Calculated properties

r²SCAN+U+rVV10 predicts that monoclinic VTl₄Cl₇ (space group C2/m) has a hole effective mass along a direction 33° from [101] of 1.1 mₑ, a m*h,b of 2.0 mₑ and a hole effective mass along a direction 19° from [10−1] of 2.2 mₑ.

r²SCAN+U predicts that monoclinic MnLiK₂O₄ (space group C2/m) has a m*h,b of 3.6 mₑ, a hole effective mass along a direction 20° from [101] of 5.0 mₑ and a hole effective mass at 21 degrees from the crystallographic c direction of 12 mₑ.

r2SCAN gives monoclinic ScMg₂LiS₄ (space group P2/m) a hole effective mass along a direction 10° from [101] of 0.72 mₑ, a hole effective mass along a direction 10° from [10−1] of 1.0 mₑ and a m*h,b of 1.4 mₑ.

r²SCAN+rVV10 gives triclinic C₁₆H₁₃Cl₂P (space group P-1) a mh at 2° to [100] of 2.2 mₑ and a hole effective mass along a direction 2° from [01−1] of 5.2 mₑ.

r2SCAN predicts that triclinic KAuI₄O₁₂ (space group P1) has a hole effective mass at 4 degrees from the crystallographic c direction of 3.5 mₑ, a hole effective mass along a direction 21° from [110] of 10 mₑ and a hole effective mass along a direction 12° from [1−10] of 23 mₑ.

r2SCAN predicts that monoclinic RuNa₄N₃ (space group Cc) has a m*h,b of 6.8 mₑ and a mh at 12° to [100] of 40 mₑ.

r²SCAN+rVV10 predicts that monoclinic C₁₇H₈Br₂O₃ (space group C2/c) has a hole effective mass along a direction 12° from [10−1] of 2.2 mₑ and a mh* perpendicular to that direction of 3.5 mₑ.

r²SCAN+rVV10 predicts that monoclinic SbAsF₈ (space group P2₁/m) has an effective mass of holes at 15° to the ab-plane normal of 1.7 mₑ, a m*h,b of 6.2 mₑ and a mh at 15° to [100] of 7.0 mₑ.

r²SCAN+U predicts that Cs6Cr2O7 (space group P21/c) has a mh at 14° to [100] of 7.2 mₑ and an effective mass of holes at 14° to the ab-plane normal of 23 mₑ.

r²SCAN+rVV10 gives tetragonal Cd₄CoPo₅ (space group I-4) a mh* (ab plane) of 1.5 mₑ and a hole effective mass along c of 0.80 mₑ.

r²SCAN+U gives monoclinic K₂Co₃V₂O₁₀H₂ (space group C2/m) a hole effective mass at 2 degrees from the crystallographic c direction of 6.9 mₑ and a mh at 2° to the (100) plane normal of 44 mₑ.

r²SCAN+rVV10 predicts that C19H12O2S (space group P-1) has an effective mass of holes at 2° to the b-axis of 1.3 mₑ and an effective mass of holes at 12° to the ab-plane normal of 2.2 mₑ.

r²SCAN+rVV10 predicts that C3H5N (space group Pnma) has a m*h,b of 1.5 mₑ, a hole effective mass along c of 2.1 mₑ and an a-axis hole effective mass of 8.0 mₑ.

r2SCAN predicts that monoclinic Ba₂Zn₂P₂O₁₁Te (space group P2₁/c) has a mh at 2° to [100] of 2.4 mₑ and an effective mass of holes at 2° to the ab-plane normal of 43 mₑ.

r²SCAN+U gives Sr2Co2O5 (space group P1) a hole effective mass along a direction 5° from [110] of 4.0 mₑ, a hole effective mass along a direction 10° from [1−10] of 5.3 mₑ and an effective mass of holes at 9° to the ab-plane normal of 11 mₑ.

r²SCAN+rVV10 predicts that monoclinic USb₂O₆ (space group C2/m) has a hole effective mass along a direction 19° from [10−1] of 0.63 mₑ, a m*h,b of 1.2 mₑ and a hole effective mass along a direction 31° from [101] of 1.9 mₑ.

r²SCAN+rVV10 gives triclinic C₁₁H₁₁AgN₂O₃S (space group P-1) a mh at 6° to [100] of 1.3 mₑ, a hole effective mass along a direction 12° from [01−1] of 5.0 mₑ and a hole effective mass along a direction 15° from [1−1−1] of 9.2 mₑ.

r²SCAN+rVV10 gives tetragonal PbCsBrCl₂ (space group P4/mbm) a mh* (ab plane) of 0.37 mₑ and a hole effective mass along c of 0.19 mₑ.

r²SCAN+rVV10 gives monoclinic cerium tetrabromide (space group C2/m) a m*h,b of 2.6 mₑ, a mh at 17° to the (100) plane normal of 3.4 mₑ and a hole effective mass at 17 degrees from the crystallographic c direction of 5.6 mₑ.

r2SCAN predicts that Pb5Ge3O11 (space group P-6) has a mh* (ab plane) of 10 mₑ.

r²SCAN+rVV10 gives CuSe2Br6 (space group P-1) a hole effective mass along a direction 5° from [111] of 1.2 mₑ, a mh at 23° to [100] of 3.3 mₑ and a hole effective mass along a direction 13° from [1−11] of 12 mₑ.

r2SCAN gives triclinic OsCdAc₂O₈ (space group P-1) a hole effective mass along a direction 11° from [11−1] of 1.3 mₑ, a hole effective mass along a direction 30° from [1−11] of 3.0 mₑ and a hole effective mass along a direction 17° from [011] of 5.6 mₑ.

r²SCAN+rVV10 gives monoclinic ZnGeF₄ (space group C2/c) a mh* (⊥ ab plane) of 0.58 mₑ, a m*h,b of 1.4 mₑ and an a-axis hole effective mass of 2.2 mₑ.

r2SCAN predicts that Rb3NbF8 (space group P63mc) has a hole effective mass along c of 2.2 mₑ.